First-principles data

Calculations on monoclinic In₃V₃N₈ (space group Pm) with PET-OMAD-S (machine-learned potential) yield a lowest zone-centre optic mode frequency (negative when imaginary) of 34.47 cm^-1.
Calculations on hexagonal thulium (space group P6₃/mmc) with r²SCAN yield a lowest zone-centre optic mode frequency (negative when imaginary) of 62.73 cm^-1.
Calculations on 4H-zinc(II) sulfide with GGA-PBEsol yield a lowest zone-centre optic mode frequency (negative when imaginary) of 52.19 cm^-1.
With GGA-PBE, we obtain for cubic LiMg₂Pt (space group Fm3̄m) (under biaxial strain of -1% in the (111) plane) a lowest zone-centre optic mode frequency (negative when imaginary) of 153.1 cm^-1.